Crystal	Symmetry	System	Theory	Density of states within about 0.2 eV of the Fermi level [states/eV per atom]
TaAu5(100) surface	C2/m	6.0 Å thick film	r2SCAN+SOC	0.477